GaN, Cd(Ga)-Li(i) associate, charge +1, spin 1/2, about Cs symmetry, nucleus: Ga with 4 N at 1.92 to 2.00 Å and 1 Li at 2.41 Å, 5.25 Å from the atom with the most spin, mean of 2 alike by PBEsol on HSE06 geometries (remark: the isotropic part lacks core polarization) => isotropic ⁶⁹Ga hyperfine coupling a -12.3 MHz, axial ⁶⁹Ga hyperfine coupling b (A∥ = a + 2b) 1.89 MHz
reaction Ni(CH2CHCH2)(Cp)* + H* → Ni(CH2CHCH2)* + CpH* on Al/Ni-terminated NiAl(110) precovered with 10.7 H per nm², surface cell area 0.94 nm² by RPBE//rev-vdW-DF2 (remark: the layer rearranges into a higher form than its reference, and a lower one may exist; the path may rise further; only an estimate, as no saddle converged) => activation barrier from the separately adsorbed reactants 1.58 eV
thermal ALD of ZrAl3 on Al-terminated D023-ZrAl3(110) from ZrCpCl3, then AlI3, then H2, doses: 10 Pa for 2 s then 100 Pa for 10 s then 100 Pa for 10 s, with 5 s purges by a mean-field microkinetic model on RPBE//rev-vdW-DF2 (worse than guessing on published processes) (remark: this model missed its lab check; the model has no sink for the precursor's carbon, so any that stays limits growth; saturation is unsure, as dense layers rebuild the surface; no growth of ZrAl3, with solid ZrC favoured; that may be false, as this functional puts deposition too far uphill) => net Al growth per cycle (200 °C) -0.053 atoms/nm², net Zr growth per cycle (200 °C) -0.018 atoms/nm²
otherwise H-covered 2×1 surface of 3C-SiC(001), reaction CH3* → CH3(g) (desorption of a radical) at a surface Si atom, H on an adjacent Si, 1.52 nm² surface cell by HSE06-D3(BJ)//r2SCAN+rVV10 (remark: not checked against measurements) => desorption energy 3.68 eV
amorphous InGaZnO_x (In/Ga/Zn molar ratio 10/1/1), O atom (bonded to 4 In; 3.61 Å from the defect) at interstitial H (charge -1; as a hydroxyl; nearest metals In at 2.7 Å, In at 2.8 Å, In at 2.8 Å, In at 3.0 Å and In at 3.0 Å) by r²SCAN (remark: not checked against measurements; a learned potential made the glass; metals trap two of the electrons, and in HSE06 such forms are almost never as stable as charge +1; includes a lasting rearrangement of the glass; without the cell's charged background, about 0.2 eV higher per unit of positive charge; with the core hole its sign may differ) => initial-state O 1s binding-energy shift (relative to its element's mean in the defect-free film) 0.25 eV, initial-state O 1s binding-energy shift (relative to the same atom without the defect) -0.19 eV
neutral Si–O bond hydrolysis in SiH(GeH3)2–OH (SiGe cluster model) in water, microsolvated by 3 additional waters, in pure water, associative channel by ωB97M-V/C-PCM//B3LYP-D4 (remark: this method missed its lab check; in ωB97M-V/SMD it lies below a neighboring minimum, so is no barrier from that side) => Gibbs energy of the first transition state relative to the separated reactants (Si-O forms and 2 H transfers, 25 °C) 91.0 kJ/mol, Gibbs energy of the second transition state relative to the separated reactants (Si-O breaks and 2 H transfers, 25 °C) 91.4 kJ/mol
O vacancy with added S near the amorphous Al2O3/amorphous InGaZnO4 interface, d_int = 2.4 Å (in a-InGaZnO4, from interface #1) by HSE (remark: one site in one model; the passivant doesn't stay bonded at the defect) => net spin moment (charge state +5) 1 μB, length of the S atom's shortest bond, to O (charge state +5) 1.496 Å, intrinsic atomic orbital (IAO) charge of the S atom (charge state +5) 1.27 e, largest Hirshfeld spin of one atom, on S (charge state +5) 0.51 μB
germanium (100)-(2×1) whose dimers each hold one OH and one hydrogen, all OH on the same side of the row, after 3.1 OH per nm² are replaced by chlorine, removal of one surface atom as GeCl2(g), 1.28 nm² surface cell by r2SCAN+rVV10 (remark: not checked against measurements; an upper bound) => removal energy (at the easiest site found, with any ligands taken from the surface) 4.43 eV
N-doped γ-InSe (space group R3m), 3.12% N on the Se sublattice, 5.3×10²⁰ cm⁻³, bulk layered host, neutral dopant superlattice, site next to 3 In on the +z side of its layer, pristine r2SCAN+rVV10 lattice constants, dopant site symmetry 3m, without spin-orbit coupling by r2SCAN on r2SCAN+rVV10 geometries (remark: not checked against measurements) => calculated band gap of the undoped host 0.814 eV
amorphous In-Ga-Zn oxide (In:Ga:Zn = 1:3:2), O atom (neighbours Ga at 1.87 Å (which has 4 O), Zn at 1.95 Å (5 O), Zn at 2.12 Å (4 O), Zn at 2.15 Å (4 O)), defect-free, quenched sample 6, 1 eV broadening, energy scale calibrated to ZnO's measured peak by r2SCAN with a full core hole (remark: not checked against measurements; a learned potential made the glass) => peak cross-section of the O K-edge absorption (1st of 2 peaks) 1.49 Mb, peak cross-section of the O K-edge absorption (2nd of 2 peaks) 0.50 Mb
clean Ge(001)-(2×1), neutral Ga atom on Ge's site, 1.28 nm² surface cell by rev-vdW-DF2//r2SCAN+rVV10 (remark: r2SCAN+rVV10 missed its lab check) => segregation energy from the ninth atomic layer to the second atomic layer (negative if favourable) 0.04 eV
otherwise H-terminated diamond(110), reaction PH2* → PH* + H* (decomposition of an adsorbed fragment; the group's H moves to a surface C atom that is bonded to its site) at two bonded surface atoms (C-PH2 and bare C), 1.07 nm² supercell by transition-state theory on HSE06-D3(BJ)//r2SCAN+rVV10 with a ωB97M-V cluster correction (remark: r2SCAN+rVV10 missed its lab check on barriers) => log10 of the rate constant of crossing the barrier in s⁻¹ (700 °C) 8.9, log10 of the rate constant of crossing the barrier in s⁻¹ (900 °C) 9.6, log10 of the rate constant of crossing the barrier in s⁻¹ (1100 °C) 10.1
monoclinic HfO2 with a fluorinated (001) face carrying bridging fluorine at an areal density of 7.6 nm⁻², Cl atom (in Cl3Si; bonded to Si; one of 2 alike) of reacted SiCl4 (split into Cl3Si (on Hf and O) and Cl (on Hf)), coverage = 0.95/nm2 by r2SCAN ΔSCF on r2SCAN+rVV10 geometries (remark: not checked against measurements; one of several forms of this termination; the surface is metastable, as it has a lower form; other products may be lower) => core-level Cl 2p3/2 binding-energy shift (relative to Cl bonded to Si in gaseous SiCl4) -1.10 eV, initial-state part of the Cl 2p3/2 shift (relative to Cl bonded to Si in gaseous SiCl4) -0.06 eV, final-state (screening) part of the Cl 2p3/2 shift (relative to Cl bonded to Si in gaseous SiCl4) -1.04 eV
O2* → 2 O* on hfac-precovered Rh(111) (1.3 hfac nm⁻²), 1.57 nm² cell, hfac: hexafluoroacetylacetonate by r2SCAN+rVV10//rev-vdW-DF2 (remark: the same calculation in rev-vdW-DF2 missed its lab check on clean surfaces' barriers; the slab's lower magnetic state isn't used) => activation barrier from the adsorbed reactant 0.21 eV, reverse activation barrier from the separately adsorbed products 3.01 eV
RhSi (No. 62), point defect Br(i), most stable configuration, Br on the site of a displaced Si atom, 6 Rh and 4 Si neighboring Br, host Si left off lattice positions by r²SCAN => vibrational energy ħω of Br in the fixed host (lowest of three modes) 20 meV, vibrational energy ħω of Br in the fixed host (middle of three modes) 23 meV, vibrational energy ħω of Br in the fixed host (highest of three modes) 24 meV
VAl3 (No. 139), D0₂₂, ideal shear in the (001)[110] system, relaxed (other stresses zero) by r²SCAN (remark: this method missed its lab check; run without spin, though a magnetic state lies lower at the highest stress; in r2SCAN an instability sets in before the peak) => ideal shear strength (first peak of the true stress) 18.5 GPa, ratio of the ideal strength to the shear modulus 0.159